First-principles data

The recoil ejection of OH from the surface of Si0.5Ge0.5(100), with OH on each dimer's Si and H on its Ge, on alternate sides of the row (whole OH group kicked along the outward surface normal, 1 O–Si bond to the surface, group's O atom 0.57 Å below the topmost atom, 1.22 nm² cell, 0 K) was studied in HSE06 on r²SCAN geometries (remark: not checked against measurements), where its energy required to fully detach neutral OH without re-optimisation of either fragment equals 4.69 eV.

The recoil ejection of SiCl from the surface of (111) face of silicon with every top atom singly terminated by hydrogen and a subsequent HCl loading of 0.9 nm⁻² (SiCl with 3 Si-Si bonds to the surface given a translational kick straight out along the normal, its Si starting 2.24 Å under the highest atom, in a 1.15 nm² cell at 0 K) was studied in HSE06 on r²SCAN geometries (remark: the same calculation in r2SCAN missed its lab check on differences between elements' cohesive energies), where its energy required to fully detach neutral SiCl without re-optimisation of either fragment equals 6.42 eV.